## tetragonal Cu3Pt [P4/nmm, no. 129], (001) biaxial strain, ε = +2.4%
r2SCAN results
remark: doubtful
strain-induced change in total energy: 3.443 meV/atom

## Pd5Ag [C2/m], +1% biaxial strain in the (001) plane
PET-OMat-S (machine-learned potential) results
strain-induced change in total energy: 2.369 meV/atom
average in-plane stress (tensile positive): 2.328 GPa